We ran r2SCAN on orthorhombic As5CaTh4(010) surface (#71) and found that its surface energy is 0.80 J/m2.
We ran r²SCAN+rVV10 on tetragonal Ga4Sb2SnTe(001) surface (#121) and found that its surface energy is 0.79 J/m2.
When the (150) surface of CePtSi2 (Cmcm) is calculated with r2SCAN, the surface energy is 1.36 J/m2.
When hexagonal P3Sc7(11-22) surface (#186) is calculated with r²SCAN+rVV10, the surface energy is 1.57 J/m2.
We ran r²SCAN+rVV10 on hexagonal Bi2FeLu6(21-30) surface (#189) and found that its surface energy is 1.17 J/m2.
We ran r2SCAN on the (100) surface of orthorhombic BaSi2 (Pnma) and found that its surface energy is 0.53 J/m2.
When monoclinic CsP2Pt2(001) surface (#12) is calculated with r2SCAN, the surface energy is 0.33 J/m2.
When rhombohedral Al2LiNbO6(10-14) surface (#146) is calculated with r2SCAN, the surface energy is 1.24 J/m2.
When trigonal MgP2Zn2(0001) surface (#164) is calculated with r2SCAN, the surface energy is 0.56 J/m2.
When ThCr2Si2-type Pd2Sb2Sr(105) surface is calculated with r2SCAN, the surface energy is 0.59 J/m2.
We ran r²SCAN+rVV10 on the (001) surface of BiInS2 (Pmc21) (remark: may be polar) and found that its surface energy is 0.48 J/m2.
We ran r²SCAN+rVV10 on γ-Li3PS4(120) surface and found that its surface energy is 0.37 J/m2.
We ran r²SCAN+rVV10 on trigonal O8S2ScTl(10-12) surface (#164) and found that its surface energy is 0.44 J/m2.
We ran r2SCAN on orthorhombic O12Ti3W2(001) surface (#60) and found that its surface energy is 0.57 J/m2.
When monoclinic double perovskite InNbO6Sr2(111) surface is calculated with r2SCAN (remark: perhaps lowered by a distortion), the surface energy is 1.26 J/m2.
When the (10-12) surface of Fe4AlGe (P3m1) is calculated with r2SCAN, the surface energy is 1.59 J/m2.